Calculated properties

| Compound | Symmetry | Case | Theory | Remark | Result |
|---|---|---|---|---|---|
| IrSi | Pnma | Au on Si's site, rich limits set by the pure elements or spontaneous vacancies, ignoring other compounds | PBEsol on r²SCAN geometries | not checked against measurements | Au impurity formation energy in the Ir-rich limit, referenced to bulk Au 1.86 eV; Au impurity formation energy in the Si-rich limit, referenced to bulk Au 3.32 eV |
| Ti atom dissolved interstitially in amorphous HfAl$_{2}$O$_{5}$ | - | charge q = +1, E$_{F}$ − E$_{VBM}$ = E$_{g}$/2, mean of the per-cell minimum-energy sites | HSE06 on r²SCAN geometries | not checked against measurements; a learned potential made the glass; charge or spin leaves the guest in some cells; the glass settled further in some cells | solution energy relative to a free Ti atom -4.21 eV |
| Ta$_{4}$N$_{3}$ | I4/mmm | Pd in an interstitial position ($\mathrm{Pd_{i}}$), rock-salt (B1) derivative with ordered vacancies | RPBE on r²SCAN geometries | not checked against measurements | dissolution energy of Pd, referenced to bulk Pd 4.56 eV |
| ZrSi$_{2}$ | Cmcm | Au-on-Si substitution (AuSi), most stable of the symmetry-inequivalent sites | DFT-r2SCAN | not checked against measurements | defect formation energy of dissolved Au, chemical potentials fixed by bulk Au and bulk Si -0.19 eV |